DFT results

| formula | system | functional | remark | calculated doping-induced change in the separation of the host-like conduction and valence band edges [eV] |
|---|---|---|---|---|
| InGaZnO4 (R3m) with Mg on 11.1% of the Zn sites (1.4×10²¹ cm⁻³) | crystal with Ga and Zn in separate layers, periodic array of neutral dopants, at the undoped r2SCAN lattice, no spin-orbit coupling | HSE06 on r2SCAN geometries | this method missed its lab check | 0.091 |
| In-doped Si3Ge (P-4m2, 1.5×10²¹ cm⁻³, 12.5% of Ge sites substituted) | chemically ordered alloy, periodic neutral impurities, r2SCAN lattice of the undoped host, spin-orbit coupling neglected | HSE06 on r2SCAN geometries | this method missed its lab check | -0.211 |
| InP (F-43m) with C replacing 3.7% of the P atoms (7.3×10²⁰ cm⁻³) | neutral dopants in a periodic supercell, lattice constants fixed at the undoped r2SCAN+rVV10 values, without SOC | TASK on r2SCAN geometries | the same calculation in HSE06 missed its lab check | -0.221 |
| 0.463 at.% Al-substituted Si (Fd-3m, impurity density 2.3×10²⁰ cm⁻³) | periodically doped with neutral impurities, r2SCAN cell parameters from before doping, excluding SOC | r2SCAN | the same calculation in HSE06 missed its lab check | -0.033 |
| P-4m2 phase of Si3Ge with antimony substituted for 2.08% of its germanium atoms (2.5×10²⁰ dopants per cm³) | chemically ordered alloy, periodic neutral impurities, r2SCAN lattice of the undoped host, spin-orbit coupling neglected | LAK on r2SCAN geometries | the same calculation in HSE06 missed its lab check | -0.038 |
| In2O3 in the Ia-3 structure with 3.12% substitution of In by Lu (9.5×10²⁰ cm⁻³) | dopants: neutral and periodic, site neighbors: 6 O, lattice: undoped r2SCAN, site symmetry: 2, SOC: off | r2SCAN | the same calculation in HSE06 missed its lab check; another form is close in energy, and other methods may prefer it | 0.095 |
| 3C-SiC:P (F-43m, [P] = 1.5×10²¹ cm⁻³, 3.12% of Si sites) | periodically doped with neutral impurities, r2SCAN cell parameters from before doping, excluding SOC | LAK on r2SCAN geometries | the same calculation in HSE06 missed its lab check | -0.044 |
| 4H-SiC (P63mc) with Ge on 6.25% of the Si sites (3.0×10²¹ cm⁻³) | periodic array of neutral dopants, site beside 4 C (hexagonal), at the undoped r2SCAN lattice, site symmetry 3m, no spin-orbit coupling | TASK on r2SCAN geometries | the same calculation in HSE06 missed its lab check; another form is close in energy, and other methods may prefer it; other states lie between the host-like edges | 0.036 |
| InAs (F-43m) with Ge replacing 3.12% of the In atoms (5.6×10²⁰ cm⁻³) | neutral dopants in a periodic supercell, lattice constants fixed at the undoped r2SCAN+rVV10 values, without SOC | TASK on r2SCAN geometries | the same calculation in HSE06 missed its lab check | -0.180 |
| Hf-doped InGaZnO4 (R3m, 25% of In sites substituted, 3.1×10²¹ cm⁻³) | ordered uncharged dopants in a crystal with separate gallium and zinc layers, r2SCAN-optimized lattice of the undoped material, spin-orbit effects ignored | r2SCAN | the same calculation in HSE06 missed its lab check | 0.075 |
| β-Ga2O3 (C2/m) with 4.17% B occupancy of the Ga sublattice (N_B = 1.6×10²¹ cm⁻³) | neutral dopant in a periodic supercell, site coordinated by 4 O, undoped r2SCAN lattice parameters, Cs site symmetry, without SOC | TASK on r2SCAN geometries | the same calculation in HSE06 missed its lab check; another form is close in energy, and other methods may prefer it; other states lie between the host-like edges | -0.007 |
| 3C-SiC (F-43m) at a substitutional N doping level of 7.6×10²⁰/cm³ (1.56% of Si sites) | regular array of uncharged dopant atoms, r2SCAN-optimized cell of the undoped host, site point group 3m, spin-orbit effects omitted | TASK on r2SCAN geometries | not checked against measurements; other states lie between the host-like edges | 0.050 |